Relaxed structures from a DFT study of interstitial O near the interface of amorphous ZrO2 on amorphous Al2O3

They can include metastable forms and reference structures, such as a clean host or a free molecule. Learned potentials proposed many of the starting structures, and made any amorphous part.

A periodic cell (Al52O159Zr40, charge +1, net moment 1 μB), relaxed in r2SCAN:
251
Lattice="11 0 0 0 11 0 0 0 23.5601" pbc="T T T"
O 0.722 4.485 0.125
Al 3.297 7.093 0.053
Zr 0.034 6.531 0.162
Zr 1.133 9.438 0.339
Zr 4.639 2.267 0.414
O 2.364 0.123 0.517
O 9.61 3.088 0.494
O 3.737 5.364 0.523
O 7.127 7.26 0.48
Zr 8.117 1.803 0.788
Zr 4.473 9.925 0.979
O 10.105 8.27 1.059
Zr 8.061 8.902 1.059
O 1.683 7.527 1.247
O 4.389 7.72 1.391
O 8.58 10.954 1.435
O 0.904 1.932 1.521
O 7.426 4.971 1.537
O 6.298 9.778 1.735
Zr 5.336 5.734 1.883
O 4.233 1.114 2.018
O 4.979 3.645 2.023
Zr 0.036 3.748 2.135
O 10.223 5.804 2.091
O 0.812 9.811 2.338
O 6.867 1.606 2.517
Zr 2.171 0.644 2.679
O 3.371 9.841 2.662
Zr 10.669 8.106 3.061
O 8.505 8.96 3.136
O 1.598 4.287 3.161
Zr 2.987 7.909 3.225
Zr 8.329 5.335 3.297
O 3.936 6.108 3.382
O 6.682 6.678 3.369
Zr 7.364 10.798 3.361
O 9.472 3.549 3.487
Zr 5.097 2.32 3.617
O 1.249 7.087 3.893
O 0.701 1.86 4
O 0.684 0.554 4.223
O 7.002 3.977 4.221
O 8.968 0.665 4.289
O 3.237 1.478 4.277
O 9.396 6.96 4.388
O 6.124 9.572 4.489
O 4.429 3.894 4.684
Zr 2.679 4.98 4.655
Zr 7.46 7.927 4.879
Zr 8.378 2.529 5.006
O 10.945 9.014 4.955
O 6.506 1.481 5.09
O 3.488 8.373 5.127
Zr 10.244 10.766 5.648
O 7.462 6.027 5.816
O 8.567 9.498 5.798
O 2.004 3.389 5.862
Zr 5.837 4.726 5.982
Zr 10.841 7.155 6.058
O 4.417 0.404 6.22
O 1.529 5.933 6.151
Zr 4.803 9.421 6.165
O 10.027 1.978 6.268
O 10.107 5.163 6.267
Zr 2.697 1.508 6.515
O 4.11 5.861 6.471
O 1.379 0.005 6.693
O 7.577 3.395 6.716
O 6.485 8.332 6.713
O 4.774 3.153 7.152
Zr 0.663 4.168 7.194
Zr 5.966 1.452 7.307
O 1.103 8.123 7.405
O 7.93 0.781 7.594
Zr 8.433 5.262 7.595
Zr 2.847 6.892 7.692
O 9.385 7.288 7.704
Zr 7.804 9.671 7.673
O 10.022 10.434 7.677
O 1.254 2.366 8.045
O 6.37 5.2 8.019
O 3.72 8.786 7.986
O 5.861 10.445 8.007
Zr 9.71 1.643 8.289
O 9.915 3.794 8.436
Zr 0.865 9.863 8.443
O 3.559 1.016 8.54
O 1.467 5.48 8.546
Zr 4.994 4.131 9.018
O 6.042 2.307 9.226
O 4.054 6.03 9.398
Zr 4.29 10.095 9.546
O 0.046 0.716 9.611
O 8.548 5.627 9.62
O 8.414 9.31 9.556
Zr 2.101 1.804 9.848
O 3.116 3.65 9.769
Zr 9.49 7.465 9.94
O 2.197 10.418 9.919
O 0.09 8.744 10.003
O 8.941 2.156 10.112
O 5.776 8.527 10.111
O 2.285 7.427 10.257
Zr 2.059 5.365 10.508
Zr 9.567 4.064 10.638
O 0.771 3.704 10.661
O 5.783 10.972 10.682
Zr 4.482 7.265 11.033
O 5.573 4.031 11.059
O 10.672 6.079 11.095
Zr 5.657 1.896 11.192
Zr 7.243 9.621 11.213
O 3.703 1.55 11.365
O 3.702 9.107 11.448
Zr 10.138 0.841 11.516
O 8.463 7.877 11.625
Zr 1.57 8.971 11.578
O 1.26 1.444 11.82
O 8.145 0.381 11.954
O 8.215 4.452 12.139
O 3.249 5.933 12.179
O 6.171 6.579 12.178
O 10.141 2.738 12.29
Al 6.497 4.844 12.275
O 10.931 10.095 12.307
Al 0.855 3.18 12.398
Al 2.753 1.231 12.896
Al 10.781 6.294 12.884
O 6.462 2.155 13.016
O 1.144 7.463 13.018
Al 7.549 7.352 13.128
O 0.69 4.797 13.205
O 6.941 9.11 13.173
O 2.121 10.471 13.376
O 2.251 2.923 13.522
Al 8.094 1.362 13.562
O 9.109 6.31 13.675
O 4.257 0.655 13.799
Al 2.765 6.6 13.799
O 9.806 0.747 13.852
O 6.616 4.663 14.04
Al 8.397 4.567 14.147
O 3.556 8.2 14.134
Al 0.326 10.68 14.06
Al 3.58 10.017 14.413
Al 5.608 1.531 14.47
O 8.642 2.839 14.486
O 7.024 0.467 14.746
O 4.387 5.887 14.65
Al 1.545 4.087 14.839
O 6.781 7.331 14.904
Al 6.855 9.696 14.852
O 0.858 1.206 15.055
Al 10.225 2.131 15.096
O 1.96 5.829 15.239
Al 4.911 7.552 15.183
Al 5.404 4.645 15.308
O 5.181 9.501 15.435
O 10.822 9.645 15.393
O 10.842 3.835 15.476
O 5.207 2.858 15.565
O 8.234 9.178 15.824
O 3.044 10.781 15.931
O 8.424 5.22 15.961
Al 8.206 7.311 16.087
Al 2.184 1.325 16.217
O 2.392 3.18 16.158
O 9.985 7.079 16.364
O 9.639 1.216 16.498
Al 9.324 10.416 16.542
Al 10.242 5.188 16.596
Al 0.061 8.451 16.674
O 4.33 7.376 16.851
Al 2.256 6.247 16.982
O 5.855 4.902 17.061
Al 4.349 10.3 17.149
O 5.271 0.757 17.337
Al 5.494 2.429 17.324
O 1.631 7.918 17.323
O 7.24 2.85 17.533
Al 7.643 4.659 17.502
O 0.711 5.502 17.526
Al 8.504 1.655 17.744
O 7.362 7.17 17.675
O 10.344 9.679 17.809
O 8.022 10.973 17.811
O 2.468 1.533 17.925
Al 2.524 3.378 17.949
Al 5.62 7.64 17.999
O 9.567 4.367 18.089
O 3.188 5.173 18.058
O 5.556 9.369 18.193
O 2.989 10.063 18.38
O 4.388 3.157 18.582
Al 4.894 4.985 18.626
Al 2.139 8.65 18.86
Al 6.919 10.214 18.913
O 1.146 3.539 19.11
Al 0.136 5.049 19.204
O 7.606 5.115 19.246
O 9.125 2.055 19.315
Al 2.674 0.49 19.434
O 5.314 6.59 19.357
Al 10.685 10.36 19.409
Al 8.009 6.947 19.456
O 9.741 6.843 19.649
O 0.844 0.616 19.72
O 7.661 8.822 19.72
Al 8.802 3.834 19.763
O 0.687 8.977 19.835
O 1.126 6.234 20.145
O 3.057 7.908 20.142
O 6.687 0.412 20.272
Al 0.97 2.295 20.347
O 5.334 4.423 20.429
O 2.725 1.982 20.461
Al 3.96 3.194 20.553
Al 0.012 7.541 20.594
O 9.434 10.779 20.552
Al 8.25 1.276 20.704
O 10.243 4.243 20.72
O 3.747 10.62 20.758
O 7.824 3.038 21.045
Al 2.691 6.299 20.976
Al 5.707 6.073 21.158
O 7.27 6.935 21.191
O 2.97 4.516 21.301
Al 7.242 8.673 21.432
Al 3.966 8.86 21.362
Al 5.266 0.284 21.453
O 5.052 2.211 21.576
O 5.656 9.355 21.738
Al 6.354 3.465 21.811
O 4.315 6.938 21.922
O 0.423 2.4 22.05
O 0.065 8.052 22.305
Al 9.525 10.624 22.299
O 8.454 1.004 22.481
Al 10.328 3.841 22.527
O 6.343 5.066 22.579
O 1.945 6.326 22.634
O 8.408 9.293 22.601
O 9.405 5.493 22.923
O 3.11 8.893 23.02
O 0.08 10.938 23.023
Al 2.477 4.524 23.067
O 5.12 0.367 23.249
Al 1.295 1.495 23.383
O 2.778 2.754 23.361
O 6.567 2.721 23.478
Al 7.726 5.714 23.462

A periodic cell (Al52O159Zr40, charge +2), relaxed in r2SCAN:
251
Lattice="11 0 0 0 11 0 0 0 23.5601" pbc="T T T"
Al 3.507 7.075 0.001
O 0.772 4.476 0.069
Zr 0.018 6.468 0.164
Zr 1.234 9.424 0.216
Zr 4.575 2.16 0.369
O 6.872 6.986 0.419
O 2.449 0.106 0.496
O 9.723 3.101 0.485
O 3.84 5.369 0.54
Zr 8.052 2.159 0.824
Zr 4.506 9.965 0.987
O 9.165 10.312 1.052
O 1.395 7.592 1.21
O 9.831 7.836 1.327
O 4.471 7.733 1.431
Zr 7.895 8.449 1.354
O 7.583 4.739 1.454
O 0.926 1.816 1.583
O 6.409 9.9 1.686
O 8.844 0.349 1.825
Zr 5.524 5.641 1.769
O 5.024 3.587 1.931
O 4.404 0.981 1.991
O 10.362 5.556 2.111
Zr 0.13 3.656 2.16
O 0.716 9.854 2.195
O 7.033 1.707 2.585
Zr 2.092 0.5 2.714
O 3.336 9.768 2.7
O 1.803 4.261 2.964
O 7.183 6.896 2.953
Zr 0.192 7.947 2.965
Zr 8.522 5.32 3.307
O 8.354 9.19 3.302
O 9.558 3.431 3.536
Zr 7.205 10.844 3.48
Zr 5.146 2.373 3.563
O 4.606 6.099 3.575
O 2.032 7.034 3.591
Zr 3.751 7.976 3.562
O 3.302 1.484 4.102
O 6.998 3.977 4.142
O 9.656 6.956 4.208
O 0.941 0.763 4.406
O 5.881 9.417 4.425
Zr 2.696 5.086 4.521
O 8.869 0.496 4.594
O 4.372 3.819 4.679
Zr 7.556 7.981 4.836
O 0.298 8.899 4.79
Zr 8.38 2.477 5.041
O 6.411 1.388 5.06
Zr 10.57 10.662 5.47
O 1.811 3.489 5.566
O 7.509 6.07 5.554
O 3.534 8.286 5.564
Zr 2.346 1.492 5.943
Zr 5.82 4.767 5.855
O 1.398 6.069 5.932
O 9.014 8.991 5.931
Zr 10.586 7.283 6.148
O 10.103 2.207 6.255
O 10.029 5.252 6.279
O 4.16 0.517 6.431
O 4.016 5.803 6.379
Zr 4.852 9.567 6.393
O 7.582 3.486 6.651
O 6.623 8.506 6.665
O 1.357 10.903 6.747
Zr 0.652 4.205 7.058
O 4.865 3.312 7.165
Zr 2.798 7.047 7.404
O 0.981 8.195 7.411
O 7.882 0.871 7.525
Zr 5.819 1.536 7.483
Zr 8.413 5.24 7.615
Zr 7.971 9.761 7.643
O 10.017 10.559 7.556
O 6.356 5.444 7.837
O 1.545 2.407 7.879
O 9.314 7.222 7.855
O 3.741 8.843 8.067
O 5.908 10.458 8.063
Zr 9.679 1.68 8.198
O 9.968 3.84 8.432
O 1.544 5.53 8.366
Zr 0.854 9.938 8.493
Zr 5.053 4.356 8.955
O 4.134 1.148 9.079
O 6.26 2.6 9.2
O 4.027 6.217 9.412
O 0.091 0.793 9.51
O 8.423 9.359 9.534
O 3.209 3.752 9.669
O 8.451 5.57 9.659
Zr 4.353 10.114 9.653
Zr 2.231 1.88 9.797
O 2.259 10.54 9.859
Zr 9.43 7.424 9.982
O 8.989 2.158 10.07
O 0.025 8.791 10.073
O 1.983 7.519 10.195
O 5.837 8.573 10.204
Zr 2.07 5.424 10.336
O 0.862 3.751 10.626
Zr 9.563 4.057 10.629
O 5.772 0.007 10.913
Zr 5.515 2 11.024
O 5.527 4.202 11.024
O 10.624 6.073 11.092
Zr 4.626 7.237 11.098
Zr 7.304 9.697 11.267
O 3.64 9.006 11.416
Zr 10.197 0.891 11.453
O 3.623 1.806 11.509
O 8.452 7.901 11.652
Zr 1.515 8.975 11.661
O 1.256 1.472 11.773
O 8.23 0.403 11.935
O 3.154 6.069 12.106
O 10.168 2.775 12.244
O 8.236 4.452 12.159
O 6.218 6.578 12.235
Al 6.524 4.819 12.284
O 10.906 10.125 12.317
Al 0.878 3.233 12.369
Al 2.691 1.27 12.944
O 6.414 2.179 12.864
Al 10.745 6.29 12.89
O 1.075 7.496 13.059
O 0.654 4.816 13.233
Al 7.563 7.38 13.181
O 6.958 9.13 13.211
O 2.078 10.477 13.397
Al 8.083 1.4 13.498
O 2.176 2.932 13.574
O 9.089 6.326 13.7
O 4.194 0.665 13.821
Al 2.72 6.622 13.803
O 9.793 0.783 13.854
O 6.601 4.65 14.047
O 3.531 8.216 14.144
Al 0.269 10.697 14.097
Al 8.385 4.578 14.168
Al 5.576 1.586 14.341
Al 3.551 10.035 14.442
O 8.618 2.849 14.461
O 4.355 5.89 14.611
O 6.981 0.528 14.677
Al 1.49 4.088 14.861
O 6.761 7.307 14.927
Al 6.832 9.769 14.867
O 0.819 1.196 15.093
Al 10.181 2.127 15.12
Al 4.901 7.562 15.179
Al 5.374 4.642 15.294
O 1.929 5.836 15.256
O 10.773 9.661 15.448
O 5.191 2.846 15.534
O 10.797 3.835 15.505
O 5.167 9.515 15.451
O 8.186 9.199 15.849
O 8.394 5.203 15.986
O 3.013 10.764 15.967
Al 8.169 7.327 16.115
Al 2.15 1.308 16.235
O 2.354 3.172 16.172
O 9.94 7.083 16.4
O 9.579 1.216 16.522
Al 10.19 5.174 16.624
Al 9.299 10.412 16.593
Al 0.011 8.457 16.728
O 4.338 7.372 16.845
Al 2.183 6.24 16.998
O 5.827 4.876 17.054
Al 4.328 10.274 17.181
Al 5.456 2.407 17.299
O 5.211 0.745 17.411
O 1.587 7.91 17.357
Al 7.612 4.612 17.516
O 7.199 2.815 17.582
O 0.648 5.507 17.565
O 7.353 7.155 17.71
Al 8.47 1.623 17.805
O 7.987 10.944 17.847
O 2.398 1.515 17.945
Al 2.479 3.367 17.95
O 10.294 9.669 17.89
Al 5.611 7.623 18.01
O 9.523 4.292 18.099
O 3.133 5.183 18.059
O 5.548 9.348 18.247
O 2.955 10.037 18.4
O 4.315 3.145 18.541
Al 4.836 4.967 18.589
Al 2.091 8.639 18.894
Al 6.931 10.165 18.974
O 1.123 3.542 19.123
Al 0.099 5.055 19.248
O 7.612 5.072 19.271
O 5.292 6.549 19.345
Al 2.615 0.466 19.442
O 9.122 1.957 19.385
Al 8.031 6.916 19.466
Al 10.6 10.326 19.538
O 0.782 0.586 19.735
O 9.765 6.761 19.656
Al 8.793 3.751 19.78
O 7.726 8.789 19.767
O 0.652 8.948 19.898
O 3.032 7.875 20.151
O 6.725 0.382 20.318
Al 0.91 2.272 20.34
O 1.097 6.194 20.253
O 5.322 4.36 20.36
O 2.668 1.959 20.462
Al 3.911 3.162 20.513
O 10.244 4.174 20.708
Al 10.981 7.514 20.652
O 3.71 10.591 20.752
O 9.416 10.703 20.799
Al 8.289 1.193 20.853
Al 2.694 6.281 21.005
O 7.85 2.972 21.112
Al 5.729 6.011 21.102
O 7.287 6.876 21.186
O 2.998 4.507 21.327
Al 3.989 8.837 21.318
Al 5.258 0.238 21.397
O 5.003 2.147 21.505
Al 7.258 8.615 21.48
O 5.665 9.321 21.642
Al 6.299 3.389 21.712
O 4.377 6.913 21.892
O 0.422 2.361 22.059
O 0.011 8.053 22.368
Al 10.395 3.822 22.5
O 6.335 4.965 22.494
Al 9.421 10.523 22.619
O 8.397 0.974 22.699
O 2.045 6.369 22.704
O 8.307 9.098 22.798
O 9.409 5.438 22.859
O 3.205 8.859 23.031
O 0.141 10.916 22.991
Al 2.524 4.536 23.096
O 5.108 0.302 23.178
Al 1.283 1.448 23.392
O 2.747 2.749 23.389
O 6.461 2.698 23.41
Al 7.733 5.578 23.359

A periodic cell (Al52O159Zr40, charge +2), relaxed in r2SCAN:
251
Lattice="11 0 0 0 11 0 0 0 23.5601" pbc="T T T"
O 0.623 4.555 0.1
Zr 10.982 6.631 0.107
Al 3.231 7.15 0.101
Zr 4.532 2.229 0.429
O 9.349 3.326 0.383
O 7.079 7.29 0.522
Zr 1.106 9.517 0.48
O 3.665 5.407 0.555
O 2.183 0.266 0.763
Zr 8.12 1.819 0.766
O 10.149 8.4 1.049
Zr 8.072 8.946 1.043
Zr 4.53 9.941 1.063
O 0.13 1.934 1.244
O 1.659 7.577 1.304
O 4.377 7.748 1.411
O 8.595 10.945 1.41
O 7.37 5.019 1.579
Zr 5.324 5.796 1.834
O 6.336 9.818 1.783
O 4.356 1.037 2.035
O 4.959 3.646 1.978
Zr 10.95 3.887 2.103
O 10.143 5.936 2.103
O 0.819 1.929 2.522
O 0.82 9.792 2.527
O 7.005 1.626 2.584
O 3.449 9.791 2.791
Zr 2.265 0.472 2.972
O 1.584 4.455 2.993
Zr 10.639 8.05 3.06
O 8.517 8.939 3.129
Zr 2.979 7.883 3.319
Zr 8.256 5.369 3.357
O 3.94 6.123 3.382
O 6.624 6.71 3.399
Zr 7.442 10.787 3.448
O 9.47 3.644 3.528
Zr 5.258 2.396 3.553
O 1.236 7.078 3.96
O 9.15 0.741 4.125
O 3.452 1.552 4.241
O 6.941 3.902 4.193
O 9.375 6.953 4.414
O 6.074 9.541 4.484
Zr 2.649 4.93 4.558
O 4.425 3.898 4.661
O 1.262 0.512 4.811
Zr 7.461 7.941 4.874
Zr 8.421 2.515 4.975
O 10.879 8.95 4.984
O 6.637 1.379 5.127
O 3.476 8.303 5.288
Zr 10.41 10.844 5.426
O 1.864 3.347 5.661
O 7.503 5.952 5.72
O 8.479 9.71 5.67
Zr 5.83 4.703 5.947
Zr 10.889 7.124 6.031
Zr 2.591 1.436 6.147
O 1.569 5.871 6.105
O 10.084 1.985 6.223
Zr 4.862 9.44 6.21
O 4.421 0.438 6.348
O 10.143 5.151 6.279
O 4.147 5.814 6.446
O 7.633 3.401 6.695
O 6.572 8.309 6.713
O 4.858 3.155 7.155
Zr 0.714 4.113 7.16
O 1.961 10.829 7.204
Zr 6.011 1.432 7.379
O 1.098 8.079 7.4
Zr 8.452 5.204 7.526
Zr 2.896 6.923 7.525
O 10.212 10.479 7.472
Zr 7.955 9.641 7.614
O 8.003 0.76 7.708
O 9.339 7.323 7.675
O 1.462 2.322 7.974
O 6.379 5.286 7.979
O 3.829 8.712 8.024
O 5.986 10.379 8.01
Zr 9.796 1.569 8.24
O 9.987 3.734 8.414
O 1.478 5.498 8.492
Zr 0.969 9.853 8.46
Zr 5.036 4.186 8.97
O 4.072 1.007 9.053
O 6.251 2.471 9.209
O 3.914 6.169 9.404
O 0.143 0.615 9.579
O 8.563 5.561 9.577
O 8.712 9.33 9.551
Zr 4.412 10.001 9.579
O 3.169 3.672 9.695
Zr 2.267 1.706 9.831
Zr 9.479 7.32 9.898
O 2.302 10.378 10.036
O 9.09 2.077 10.101
O 1.706 7.642 10.119
O 0.413 8.341 10.134
O 6 8.459 10.118
Zr 2.045 5.306 10.405
O 0.868 3.646 10.639
Zr 9.613 3.991 10.618
O 5.834 10.892 10.86
Zr 5.593 1.869 11.038
O 5.529 4.135 11.019
Zr 4.791 7.115 11.032
O 10.693 5.965 11.059
Zr 7.43 9.623 11.187
O 3.797 8.838 11.344
Zr 10.243 0.852 11.491
O 3.691 1.747 11.507
O 8.549 7.802 11.588
O 1.315 1.425 11.832
Zr 1.717 9.022 11.825
O 8.266 0.363 11.93
O 3.171 6.124 12.025
O 8.263 4.372 12.104
O 6.323 6.478 12.208
O 10.215 2.749 12.283
Al 6.559 4.703 12.284
O 0.01 10.077 12.298
Al 0.927 3.18 12.394
Al 10.798 6.25 12.85
O 6.471 2.165 12.865
Al 2.777 1.278 12.971
O 1.105 7.467 13.04
Al 7.646 7.313 13.136
O 7.088 9.075 13.134
O 0.771 4.807 13.187
O 2.167 10.473 13.429
Al 8.13 1.369 13.486
O 2.252 2.925 13.59
O 9.15 6.248 13.649
O 4.276 0.656 13.817
O 9.851 0.758 13.831
Al 2.768 6.595 13.766
O 6.641 4.595 14.048
O 3.521 8.218 14.105
Al 0.327 10.695 14.095
Al 8.424 4.547 14.18
Al 5.643 1.581 14.362
O 8.652 2.816 14.454
O 4.409 5.885 14.527
Al 3.648 10.034 14.476
O 7.034 0.491 14.654
Al 6.884 9.72 14.783
Al 1.542 4.108 14.865
O 6.809 7.294 14.87
O 0.871 1.199 15.091
Al 10.229 2.131 15.096
Al 4.926 7.556 15.128
O 1.993 5.842 15.239
Al 5.39 4.637 15.281
O 5.223 9.47 15.341
O 10.816 9.634 15.384
O 5.2 2.833 15.539
O 10.821 3.856 15.453
O 8.211 9.198 15.818
O 8.412 5.212 15.953
O 3.093 10.824 15.973
Al 8.176 7.342 16.102
O 2.374 3.204 16.194
Al 2.186 1.354 16.256
O 9.95 7.094 16.359
O 9.62 1.226 16.494
Al 10.215 5.206 16.596
Al 9.288 10.43 16.554
Al 0.041 8.455 16.678
O 4.314 7.338 16.784
O 5.807 4.888 17.042
Al 2.256 6.272 16.987
Al 5.473 2.453 17.329
O 1.618 7.938 17.335
Al 4.288 10.38 17.27
O 5.285 0.775 17.493
O 7.224 2.866 17.511
Al 7.608 4.673 17.485
O 0.692 5.524 17.51
Al 8.483 1.672 17.744
O 7.307 7.169 17.657
O 10.317 9.69 17.796
O 7.991 10.991 17.807
O 2.457 1.56 17.963
Al 2.496 3.414 17.982
Al 5.564 7.637 17.975
O 9.53 4.398 18.089
O 3.159 5.2 18.091
O 5.489 9.365 18.173
O 2.914 10.098 18.424
O 4.365 3.183 18.604
Al 4.874 4.996 18.648
Al 2.089 8.664 18.89
Al 6.843 10.255 18.89
O 1.093 3.572 19.114
Al 0.075 5.082 19.191
O 7.532 5.12 19.227
O 9.082 2.081 19.323
O 5.268 6.612 19.355
Al 7.936 6.962 19.449
Al 10.64 10.38 19.393
Al 2.604 0.525 19.486
O 9.675 6.865 19.606
O 0.777 0.654 19.719
O 7.577 8.84 19.69
Al 8.727 3.852 19.762
O 0.629 8.997 19.826
O 1.068 6.256 20.154
O 3.002 7.938 20.182
O 6.636 0.43 20.288
Al 0.885 2.334 20.349
O 2.643 2.024 20.505
O 5.265 4.459 20.479
O 9.372 10.773 20.515
Al 3.892 3.232 20.591
Al 10.935 7.562 20.568
Al 8.209 1.286 20.71
O 10.161 4.299 20.703
O 3.675 10.651 20.783
O 7.745 3.045 21.046
Al 2.626 6.329 21.008
Al 5.646 6.101 21.199
O 7.208 6.955 21.188
O 2.9 4.542 21.365
Al 7.186 8.7 21.407
Al 3.899 8.895 21.415
Al 5.207 0.296 21.452
O 4.965 2.235 21.618
O 5.603 9.379 21.733
Al 6.298 3.468 21.867
O 0.314 2.447 22.043
O 4.26 6.982 21.966
O 10.973 8.086 22.261
Al 9.528 10.598 22.254
O 8.489 1.008 22.473
Al 10.235 3.934 22.492
O 6.306 5.08 22.631
O 8.367 9.301 22.576
O 1.889 6.396 22.663
O 9.36 5.65 22.88
O 0.124 10.907 22.913
Al 2.397 4.561 23.121
O 3.058 8.98 23.097
O 4.992 0.342 23.236
Al 1.184 1.498 23.339
O 6.487 2.649 23.508
O 2.611 2.769 23.487
Al 7.701 5.745 23.496
